Computed values

Within LAK on r2SCAN geometries, a Zn atom (bonded to 3 O at 1.87 to 1.89 Å) in underdense amorphous InGaZnO4 of density 4.75 g/cm³ (defect-free, quenched sample 8) (remark: such values missed their lab check; a learned potential made the glass) is found to have a quadrupole coupling C_Q of ⁶⁷Zn of 55.0 MHz.